Pd8SbP2 (No. 12), ε_biax = -0.75% in the (100) plane
functional: r²SCAN+SOC
density of electronic states g(E) within roughly 0.4 eV on either side of the Fermi level: 0.359 states/eV per atom

FeGaIn (No. 47)
functional: PBEsol+DMFT
maximum PM-phase persistent d-shell moment: 0.545 Bohr magnetons
largest instantaneous d-shell magnetic moment: 1.816 Bohr magnetons
mass enhancement m*/m: 1.665

Zr2MoSb (P4/mmm)
functional: PET-OMat-S (machine-learned potential)
remark: without LO-TO splitting
highest Γ-point phonon frequency: 219 cm⁻¹

Mg6CuGa2 (No. 189)
functional: MS2
remark: doubtful: it includes the strain energy of another functional's geometry
ΔH_f: -0.1 eV per atom

Sc3InN4 (No. 221), ε_biax = -1% in the (001) plane
functional: GGA-PBEsol
elastic strain energy: 3.297 meV atom⁻¹
direction-averaged in-plane stress σ_ip (positive for tension): -4.419 GPa

V2MoSn (Ama2), -0.75% biaxial strain in the (010) plane
functional: GGA-PBEsol
elastic strain energy: 1.780 meV atom⁻¹
direction-averaged in-plane stress σ_ip (positive for tension): -2.393 GPa

SrMg2NiF8 (No. 10)
functional: PBEsol+DMFT
maximum PM-phase persistent d-shell moment: 1.936 Bohr magnetons
largest instantaneous d-shell magnetic moment: 1.952 Bohr magnetons

Nb2Co (P-3m1)
functional: LDA (VWN)
density of electronic states g(E) within roughly 0.2 eV on either side of the Fermi level: 1.032 states/eV per atom
spin polarisation in the vicinity of the Fermi level: 20.73 %
maximum local spin moment: 0.913 Bohr magnetons

Ti5ZnCd2 (I4/mmm)
functional: PET-OMAD-S (machine-learned potential)
remark: without LO-TO splitting
highest Γ-point phonon frequency: 272 cm⁻¹

RbPbBi (P63mc)
functional: HSE
calculated energy band gap: 0.5 eV

Mn4CoPtNi4 (No. 83), ε_biax = +1% in the (001) plane
functional: r²SCAN
remark: not the ground state; doubtful: the run may have ended in a false, metastable or unconverged electronic or spin state
density of electronic states g(E) within roughly 0.2 eV on either side of the Fermi level: 0.648 states/eV per atom
spin polarisation in the vicinity of the Fermi level: -38.34 %
maximum local spin moment: 3.635 Bohr magnetons

Nb3Ni4 (No. 139)
functional: r²SCAN
density: 8.845 g/cm^3
mean nearest-neighbor separation: 2.582 angstrom
cell length a: 3.155 angstrom
c-axis length: 19.37 angstrom
avg. 1NN shell distance (Ni site): 2.708 angstrom